DFT results

formula & space group & system & method & remark & result \\
\hline
gas-phase reaction Si(CH3)3(N(C(CH3)(NCH3))(CH3)) → Si(CH3)3(N(C(CH3)(N))(CH3)) + CH3 & - & - & r²SCAN+rVV10//PBE0-D3(BJ) & - & reaction enthalpy Δ$_r$H at T = 298 K 290.7 kJ mol⁻¹ \\
diamond cubic Si & Fd-3m & Sn on Si's site next to interstitial H, net spin 0 μB at charge +1 and 1 μB at charge 0, in a metastable form at charge +1 & HISS & one charge is never the lowest (negative U); such barriers missed their lab check, and real ones can be far lower & classical barrier for hole capture at charge state 0 (configuration-coordinate diagram) 0.02 eV; activation barrier for capture of a hole at charge 0, Marcus model 0.00 eV \\
gas-phase dissociative ionization e⁻ + InMe2(AsH3) → InMe2 + AsH3⁺ + 2 e⁻ & - & - & r²SCAN-D4//ωB97X-D3(BJ) & not checked against measurements & thermochemical reaction threshold ΔE(0 K) 9.92 eV \\
Al/Cu(111) (single adatom, 1.5% biaxial tensile strain) & - & - & r²SCAN+rVV10 & - & closest Cu separation at the diffusion saddle point (lowest-barrier hop) 2.34 Å; height above the topmost atom of the clean surface at the saddle point of the lowest-barrier hop 1.82 Å; Bader charge at the transition state for the most favourable hop 0.85 e; abs(m$_s$) of the adatom from Hirshfeld partitioning, saddle point of the lowest-barrier hop 0.00 μ_B \\
the gas-phase ion-pair formation e⁻ + GaMe2(StBu) → GaMe2⁺ + StBu⁻ + e⁻ & - & - & ωB97M-V//ωB97X-D3(BJ) & not checked against measurements & thermochemical reaction threshold ΔE(0 K) 7.45 eV \\
Pca2_1 ZrO$_2$:(La,Ce) with 6.25% La and 3.12% Ce on the cation sublattice and 1.56% charge-compensating V_O on the O sublattice & - & unstressed, one Zr$_{29}$La$_2$CeO$_{63}$ SQS, uniform polarization inversion, SA-type oxygen displacement across the cation planes, Pbcm structure on the path & DFT-LDA & the same calculation in r2SCAN+rVV10 missed its lab check; real films switch at far lower fields & E$_c$ (intrinsic, max. path slope, forward) 14.5 MV/cm; E$_c$,int from the path's maximum slope, backward direction 14.4 MV/cm \\
interstitial hydrogen in amorphous indium zinc oxide (In:Zn = 1:2) & - & simulation cell of 156 atoms, sample ID 2, Fermi level at the conduction band bottom, energies vs. ½H$_2$ & DFT (r2SCAN) & a learned potential made the glass; not checked against measurements & E$_{form}$ at the most stable site (q = -1, hydride only for q = -1) 1.09 eV; most-stable-site formation energy (charge -1, OH plus two adjacent trapped electrons) 0.38 eV \\
thermal ALD of NiAl on Al/Ni-terminated NiAl(110) from Ni(CO)4, then AlH(CH3)2 & - & doses: 10 Pa for 2 s then 100 Pa for 10 s, with 5 s purges & a mean-field microkinetic model on rev-vdW-DF2 (worse than guessing on published processes) & this model missed its lab check; growth from the precursor alone may be false; the model has no sink for the precursor's carbon, so any that stays limits growth; saturation is unsure, as dense layers rebuild the surface; the cycles deposit an excess of the co-reactant's metal, with solid C favoured; the co-reactant alone keeps depositing its own metal; the precursor alone deposits more if its residues can form a compound & net GPC (Al, 300 °C) 15 atoms/nm²; net GPC (Ni, 300 °C) 0.053 atoms/nm²; net GPC (Al, 400 °C) 890 atoms/nm²; net GPC (Ni, 400 °C) 0.12 atoms/nm² \\
As$_2$Se$_3$ (amorphous) & - & reaction As-As + H2O → As-OH + H-As of one molecule with one As-As bond, at one 2.57 Å bond picked as typical, with the attacked As bonded to 2 Se and 1 As, and the leaving As to 2 Se and 1 As at angles of 96° and 97° to the bond, with the molecule beside it, before it reacts & r²SCAN+rVV10 & a learned potential made the glass & Bader charge on As at the site of attack 0.35 e; Bader charge of the leaving arsenic 0.40 e; AIM charge on the oxygen atom from the reactant molecule -1.26 e; net Bader charge on the transferring H 0.60 e \\
(benzene)(1,3-cyclohexadiene)ruthenium adsorbed on bare RuAl(110) & - & 1.00 intact molecules per nm² & r²SCAN+rVV10 & partly dissociated, with a bond stretched by over 18%; at best metastable, as a reacted form is lower in r2SCAN+rVV10 & maximum change in C–C bond length upon adsorption 0.066 Å \\
interstitial hydrogen in amorphous gallium zinc oxide (Ga:Zn = 5:1) & - & charge +1, hydroxyl O bonded to Ga at 1.89 Å and Zn at 2.02 and 2.20 Å, next O at 1.56 Å from H & DFT (r2SCAN) & a learned potential made the glass; this method's wavenumbers just missed their lab check & harmonic wavenumber of the O–H stretching mode 2878 cm^-1; bond length d(O-H) 1.007 Å; net atomic charge of H from Bader analysis 0.63 e \\
Σ19 (116)[1-10] symmetric tilt grain boundary in fcc Rh & - & - & DFT (r2SCAN) & may depend on the cell's size; may include another fault beside the boundary & shortest Rh–Rh interatomic distance 2.54 Å \\
Mo(110) substrate with a pseudomorphic V coating & - & - & rev-vdW-DF2 & the same calculation in r2SCAN+rVV10 missed its lab check on wetting & layer 1 addition energy per atom, relative to the equilibrium bulk metal (negative: wets) -0.18 eV; layer 2 addition energy per atom, relative to the equilibrium bulk metal -0.10 eV; layer 3 addition energy per atom, relative to the equilibrium bulk metal -0.03 eV; areal energy cost of depositing the first monolayer from the bulk metal (negative if favorable) -0.41 J/m2; ΔE$_{bury}$ per atom (first ML beneath one substrate layer) -0.17 eV \\
aqueous conversion of [Co(C6H5O2)(H2O)4]⁺ (octahedral, quartet, ligand bound by 1 phenolic O and 1 phenolic OH, protonated at coordinated phenolic O) to [Co(C6H5O2)(H2O)3]⁺ (trigonal bipyramidal, quartet, ligand bound by 1 phenolic O and 1 phenolic OH, protonated at coordinated phenolic O) & - & balanced by liquid water; ligand, in any protonation state: catecholate & ωB97M-V/SMD//B3LYP-D4 with no outer waters & not checked against measurements & ΔG° at 25 °C 8.9 kJ mol⁻¹ \\
(111) face of aluminum with one arsenic atom incorporated substitutionally in its first atomic layer & - & - & BEEF-vdW on rescaled rev-vdW-DF2 geometries & the same calculation in rev-vdW-DF2 missed its lab check on pure metals & energy change on replacing one aluminum atom with arsenic drawn from gaseous AsH$_3$ less 3/2 H$_2$, the removed atom going to solid aluminum -0.67 eV; energy change on moving the impurity to this site from an equivalent site 4.7 Å below the surface -0.55 eV \\
Zn at the Cu(111)/α-quartz SiO$_2$(0001) coincidence interface with O-terminated SiO$_2$ & - & A = 0.66 nm² per solute, coincidence lattice of 4:1 surface meshes, azimuthal rotation 0°, SiO$_2$ strained by 2.8% and 2.8% & RPBE & not checked against measurements; an idealized interface, with no sites tried inside the SiO2 & E$_{seg}$ at the most favorable segregation site, relative to a substitutional site in bulk Cu (negative if bound) -0.22 eV \\